First-principles data

r2SCAN meta-GGA predicts that a freestanding 4.95 nm (111) film of copper (Fm-3m) ([10-1] transport, 24 ML slab, 300 K) (remark: not checked against measurements) has a ballistic electrical conductance per unit transverse length of 73.8 G₀/nm, a G$_{ballistic}$/A of 1.15 ×10¹⁵ S/m², a (G$_{bal}$/A)/(G$_{bal}$/A)_bulk of 0.982 and a conductivity normalised by its bulk value at the same constant τ of 0.928.
RPBE on rescaled r²SCAN geometries predicts that a free-standing 2.27 nm thick (110) film of WSi2 (I4/mmm) (10 atomic layers, 300 K, current along [1-1-1]) (remark: not checked against measurements) has a G$_{ball}$/W (ΔE$_{F}$ = -0.2 eV) of 11.0 G₀/nm, a G$_{ball}$/W (ΔE$_{F}$ = -0.1 eV) of 9.03 G₀/nm, a G$_{ball}$/W (ΔE$_{F}$ = +0.1 eV) of 8.98 G₀/nm and a G$_{ball}$/W (ΔE$_{F}$ = +0.2 eV) of 8.48 G₀/nm.
r2SCAN meta-GGA gives a free-standing 0.17 nm thick (010) film of NiSi (Pnma) (1 atomic layer, 300 K, current along [001]) (remark: not checked against measurements; as cut, the layer is separate chains rather than a bonded sheet; partly reconstructed from the ideal cut) a ballistic electrical conductance per unit transverse length of 1.98 G₀/nm, a G$_{ballistic}$/A of 0.919 ×10¹⁵ S/m², a (G$_{bal}$/A)/(G$_{bal}$/A)_bulk of 1.83 and a conductivity normalised by its bulk value at the same constant τ of 1.19.
PBEsol on rescaled r²SCAN geometries gives a freestanding 0.62 nm (010) film of titanium disilicide (Fddd) (9-atomic-layer slab, Si termination on both sides, each truncated 0.72 Å above the underlying Ti layer, current in the [10-1] direction at 300 K, axes chosen so that a < b < c) (remark: not checked against measurements) a ballistic electrical conductance per unit transverse length of 3.64 G₀/nm, a G$_{ballistic}$/A of 0.458 ×10¹⁵ S/m², a (G$_{bal}$/A)/(G$_{bal}$/A)_bulk of 0.782 and a conductivity normalised by its bulk value at the same constant τ of 0.422.